Computed values

## La₃CuN₃ (space group P4/mmm), neutral La vacancy (VLa) (6-fold site), 28-atom cell
optPBE-vdW results
density of states within about 0.4 eV of the Fermi level: 0.180 states/eV per atom

## YRhPdZn(110) surface (space group F-43m), 6.8 Å film
r2SCAN+D3(BJ)-ATM results
work function: 3.6 eV

## Mg₅Zr₂Ta₂ (space group Immm)
AM05 results
density of states within about 0.4 eV of the Fermi level: 0.684 states/eV per atom

## Sn3Ge3Si (space group Cm), neutral Sn vacancy (site 5 of 6), 42-atom cell, from the pure elements
SCAN results
remark: doubtful: it includes the strain energy of another functional's geometry
formation energy: 1.8 eV

## NbGa(001) surface (space group I4₁/amd), 19.7 Å film
DFT-r2SCAN results
surface energy: 2.3 J/m2

## NbRh3 (space group Pm-3m), (111) surface, 8.9 Å film
r2SCAN+SOC results
surface energy: 2.5 J/m2

## Ti₃VC₂N₂ (space group P4/mmm), Sn dopant on a vanadium site (Sn_V), 1 in 4
DFT-r2SCAN results
substitution energy: 5.5 eV

## MnFeNiGa (space group F-43m), Hg dopant on a Ga site (HgGa), 1 in 8
DFT-r2SCAN results
remark: doubtful
density of states within about 0.4 eV of the Fermi level: 0.684 states/eV per atom
spin polarisation near the Fermi level: -19.46 %
net spin moment of the cell: 43.11 μB

## Fe₃Al₄ (space group I4/mmm), Zn dopant on a Fe site (ZnFe) (9-fold site), 1 in 15
DFT-PBEsol results
density of states within about 0.4 eV of the Fermi level: 0.533 states/eV per atom
spin polarisation near the Fermi level: 4.69 %
net spin moment of the cell: 14.86 μB
largest spin moment on one atom: 1.920 μB

## VMo₃Ge₅Si₃ (space group Pm), neutral Si vacancy (Vac_Si) (next to 3 Ge, 4 Mo, 2 Si and 1 V), 24-atom cell, from the pure elements
DFT-HSE06 results
remark: doubtful: it includes the strain energy of another functional's geometry
formation energy: 4.1 eV

## K4BeP2 (space group R-3m), (11-20) surface, 5.5 Å film
HSEsol results
calculated smallest direct gap: 1.009 eV

## BaCu₃O₄ (space group Cmmm), Si dopant on a Cu site (SiCu) (site 1 of 2), 1 in 12
DFT-HSE06 results
remark: doubtful: the moment doesn't fit the electron count, so bands are partly filled on this k-mesh
calculated widest gap near the Fermi level: 1.698 eV
calculated gap between filled and empty levels: 0.000 eV
net spin moment of the cell: 3.25 μB
largest spin moment on one atom: 0.640 μB

## RbCrCl₃(110) surface (space group C2/c), 12.0 Å film
DFT-HSE06 results
remark: not the ground state
magnetic moment: 0.8 μB/atom

## Ti₃Zn₂N (space group P4₁32), neutral Zn vacancy (VZn), 24-atom cell, from the pure elements
DFT-HSE06 results
remark: doubtful: it includes the strain energy of another functional's geometry
formation energy: 2.2 eV

## WO₃ (space group P-42₁m), Au dopant on a W site (AuW), 25% Au
EV93 results
remark: doubtful: the moment doesn't fit the electron count, so bands are partly filled on this k-mesh
net spin moment of the cell: 0.590 μB
largest spin moment on one atom: 0.202 μB

## Cu3Au-type NbIr₃, Sn dopant on an Ir site (SnIr), 1 in 24
DFT-r2SCAN results
lattice constant a: 3.916 Å
mean distance from the doped site to its 12 nearest neighbours: 2.830 Å
change in volume per atom: 1.295 %

## Ta₂NbIr (space group P4₂/mmc), Ag dopant on an Ir site (AgIr), 1 in 8
r2SCAN+D3(BJ) results
density of states within about 0.4 eV of the Fermi level: 0.653 states/eV per atom

## MnRh₂S₄ (space group I4₁/amd), Pt dopant on a Rh site (PtRh), 1 in 8
AM05+U results
remark: doubtful
net spin moment of the cell: 0.222 μB
largest spin moment on one atom: 4.413 μB

## Ca₂LaGa₆(10-10) surface (space group P6/mmm), 19.1 Å film
PET-MAD-S 1.6 (machine-learned potential) results
surface energy: 1.2 J/m2

## Sc₆BSe₅ (space group C2/m), Br dopant on a Se site (BrSe) (site 3 of 3), 1 in 15
DFT-PBEsol results
substitution energy: 1.0 eV

## Sc2Zr3N4 (space group P-3m1)
DFT-r2SCAN results
volume: 13 Å³/atom

## Hf₈CN₄ (space group R-3m), Zr dopant on a Hf site (ZrHf) (3-fold site), 1 in 32
SevenNet-l3i5 (machine-learned potential) results
substitution energy: 0.0 eV

## Hf₂RuSi₂ (space group C2/m)
SOGGA results
density of states within about 0.4 eV of the Fermi level: 0.487 states/eV per atom

## AuTlS₂ (space group P4/mbm), Co dopant on an Au site (CoAu), 1 in 8
DFT-HSE06 results
calculated widest gap near the Fermi level: 0.594 eV
calculated gap between filled and empty levels: 0.594 eV
net spin moment of the cell: 2 μB
largest spin moment on one atom: 1.987 μB